First-principles data

r²SCAN-L predicts that triclinic Cu<sub>3</sub>AgZn<sub>2</sub>Sn<sub>2</sub>S<sub>8</sub> (P1, no. 1) (remark: doubtful: it includes the strain energy of another functional's geometry) has an alloy formation enthalpy from the Pmc21 parent compounds Cu<sub>2</sub>ZnSnS<sub>4</sub> and Ag<sub>2</sub>ZnSnS<sub>4</sub> of 5.496 meV atom⁻¹.